Calculated properties

compound	case	functional	remark	thermochemical onset at 0 K [eV]
gas-phase ion-pair formation e⁻ + Sn(iPr)(NMe2) → Sn(iPr)⁺ + NMe2⁻ + e⁻	-	ωB97M-V//ωB97X-D3(BJ)	not checked against measurements	8.77
gas-phase dissociative electron attachment e⁻ + GaH2(OiPr) → GaH2 + OiPr⁻	-	ωB97M-V//ωB97X-D3(BJ)	not checked against measurements	2.31
the gas-phase dissociative ionization e⁻ + AlH(NEtMe) → Al(NEtMe) + H⁺ + 2 e⁻	-	r2SCAN-D4//ωB97X-D3(BJ)	not checked against measurements	15.60
the gas-phase dissociative ionization e⁻ + RhMe(CO)2 → RhMe(CO)⁺ + CO + 2 e⁻	-	PBE0-D3(BJ)//ωB97X-D3(BJ)	not checked against measurements	9.37
gas-phase dissociative electron attachment e⁻ + NMe2 → MeN=CH2 + H⁻	parent molecule: dimethylaminyl radical	ωB97M-V//ωB97X-D3(BJ)	not checked against measurements	0.69
gas-phase dissociative ionization e⁻ + GeMe3F → GeMe2F⁺ + CH3 + 2 e⁻	-	PBE0-D3(BJ)//ωB97X-D3(BJ)	not checked against measurements	10.40
gas-phase dissociative electron attachment e⁻ + WF6(NMe3) → WF5(NMe3) + F⁻	-	ωB97M-V//ωB97X-D3(BJ)	not checked against measurements	0.32
gas-phase dissociative ionization e⁻ + Se(SiMe3)F → Se(SiMe3)⁺ + F + 2 e⁻	-	CCSD(T)//ωB97X-D3(BJ)	not checked against measurements	11.79
the gas-phase ion-pair formation e⁻ + Co(allyl)(CO)3 → Co(allyl)(CO)2⁻ + CO⁺ + e⁻	-	PBE0-D3(BJ)//ωB97X-D3(BJ)	not checked against measurements; the double hybrid and the other functionals disagree	14.12
gas-phase dissociative electron attachment e⁻ + NHSiMe3 → SiMe3 + NH⁻	parent molecule: trimethylsilylaminyl radical	CCSD(T)//ωB97X-D3(BJ)	not checked against measurements	3.59
the gas-phase dissociative ionization e⁻ + W(NtBu)(NMe2) → W(NtBu)⁺ + NMe2 + 2 e⁻	-	ωB97M-V//ωB97X-D3(BJ)	not checked against measurements; a ground state's spin is unsure	10.08
ionizing electron–LaCl₂(SH) collision in the gas phase that yields the LaCl₂ cation, a neutral SH fragment and 2 free electrons	-	B2GP-PLYP-D3(BJ)//ωB97X-D3(BJ)	not checked against measurements	9.90
the gas-phase dissociative electron attachment e⁻ + RuS → Ru⁻ + S	-	r2SCAN-D4//ωB97X-D3(BJ)	not checked against measurements; an atom's spin-orbit lowering may be too small	3.53
the gas-phase dissociative ionization e⁻ + InMe2(nPr) → InMe2 + nPr⁺ (rearranged) + 2 e⁻	-	B2GP-PLYP-D3(BJ)//ωB97X-D3(BJ)	not checked against measurements	9.68
gas-phase dissociative electron attachment e⁻ + SnMe3(OSiH3) → SnMe2(OSiH3) + CH3⁻	-	PBE0-D3(BJ)//ωB97X-D3(BJ)	not checked against measurements	2.94
gas-phase dissociative electron attachment e⁻ + GaMe2(nBu) → GaMe(nBu)⁻ + CH3	-	B2GP-PLYP-D3(BJ)//ωB97X-D3(BJ)	not checked against measurements	2.17